Simulation summary

crystal; symmetry; system; method; remark; result
spinel CdSc2S4; -; holes in the valence band; r²SCAN with spin–orbit coupling; -; maximum power factor divided by relaxation time at 300 K with a Seebeck coefficient magnitude of at least 100 μV/K 13 ×10¹⁰ W/(m K² s)
PdP2; #205; -; r2SCAN; may be too low, without LO-TO splitting; upper limit of the phonon spectrum 500 1/cm